When Cr5Al (Cmmm) is calculated with DFT-r2SCAN, the average volume per atom is 13 A^3/atom. We ran r²SCAN+rVV10 on Na2Ba3PaS6 (C2/m) and found that its average volume per atom is 28 A^3/atom. We ran DFT-r2SCAN on Ta4Nb5 (I4/mmm) and found that its average volume per atom is 18 A^3/atom. When K3Tl2AgBr6 (C2/m) is calculated with r²SCAN+rVV10, the average volume per atom is 33 A^3/atom. We ran r²SCAN+rVV10 on KHgPuSe3 (Cmcm) and found that its average volume per atom is 29 A^3/atom. We ran DFT-r2SCAN on MgMnRu4Ga2 (P4/mmm) and found that its average volume per atom is 14 A^3/atom. When Mn2Ni4Zn3 (P-3m1) is calculated with DFT-r2SCAN, the average volume per atom is 12 A^3/atom. When Ba2Pt3ZnSi4 (P-4m2) is calculated with DFT-r2SCAN, the average volume per atom is 20 A^3/atom. We ran DFT-r2SCAN on NiPd6Au2 (C2/m) and found that its average volume per atom is 15 A^3/atom. When MgPtCuIn (F-43m) is calculated with DFT-r2SCAN, the average volume per atom is 16 A^3/atom. We ran r²SCAN+rVV10 on C10H12N2O2 (P-1) and found that its average volume per atom is 9 A^3/atom. We ran DFT-r2SCAN on HoCu4Al8 (I4/mmm) and found that its average volume per atom is 15 A^3/atom. When K2PuO4(O2) (C2/m) is calculated with DFT-r2SCAN, the average volume per atom is 19 A^3/atom. We ran r²SCAN+rVV10 on CsHoIn2Br6 (R3) and found that its average volume per atom is 38 A^3/atom. We ran r²SCAN+rVV10 on C26H34Ag2N10O6 (P-1) and found that its average volume per atom is 9 A^3/atom. When KCu2FeCl6 (P-1) is calculated with r²SCAN+U+rVV10, the average volume per atom is 22 A^3/atom. We ran DFT-r2SCAN on CaZr2IrO8 (Cmmm) and found that its average volume per atom is 13 A^3/atom. We ran r²SCAN+rVV10 on CsMgCd3As3 (Pmm2) and found that its average volume per atom is 27 A^3/atom. We ran DFT-r2SCAN on Rb2OsF6 (P-3m1) and found that its average volume per atom is 16 A^3/atom. When Cs2HgNpCl6 (Pmmn) is calculated with r²SCAN+rVV10, the average volume per atom is 40 A^3/atom. We ran DFT-r2SCAN on Sc6PdCu2 (Immm) and found that its average volume per atom is 20 A^3/atom. When Li2Ni5O10 (C2/m) is calculated with r²SCAN+U, the average volume per atom is 10 A^3/atom. We ran r²SCAN+rVV10 on C9H5ClFNO2S (P21/c) and found that its average volume per atom is 11 A^3/atom. We ran DFT-r2SCAN on ZrPtCuIn (F-43m) and found that its average volume per atom is 17 A^3/atom.